Calculated properties

With r2SCAN, we obtain for Hf$_{3}$Fe$_{8}$In in R3m a states at Fermi level with spin-orbit coupling of 0.61 per eV per atom.

With r2SCAN, we obtain for Fe2P in P-62m a unscreened plasma energy of free electrons of 2.12 eV, a least unscreened plasma energy over polarisations of 1.90 eV, a lowest plasmon of 23.44 eV, a sunlight absorbed by an opaque piece of 43 %, a daylight through a 10 nm film of 20 % and a width of hyperbolic range of 0.00 eV.

Calculations on Rb$_{6}$H$_{2}$I$_{3}$Br in C2/m with r2SCAN+rVV10 yield a formation energy of -1.24 eV per atom.

Calculations on Sr4O3F2 in C2/m with r2SCAN yield a formation energy of -3.32 eV per atom.

With r2SCAN, we obtain for Ni$_{3}$FeS$_{4}$ in P$\bar{4}$3m a magnetisation of 0.012 T and a spin polarisation at Fermi level of 69 %.

Calculations on K$_{3}$IrF$_{7}$ in Cm with r2SCAN shifted to the HSE06 gap yield a refractive index at long wavelengths of 1.51, an electronic permittivity of 2.28, a refractive index at 589 nm of 1.54, a birefringence at long wavelengths of 0.037, a birefringence at 589 nm of 0.052 and an onset of direct absorption at 1 per μm of 2.30 eV.

With r2SCAN+rVV10, we obtain for CaTiSe$_{3}$ in P6$_{3}$/mmc an absorption of a small sphere in water (400 to 700 nm) of 14 μm²/μm³ and an absorption of a small sphere in water (700 to 1350 nm) of 6.8 μm²/μm³.

Calculations on Tl2UCl5F in Cm, monoclinic with r2SCAN+rVV10 yield a magnetic moment of 0.22 μB per atom.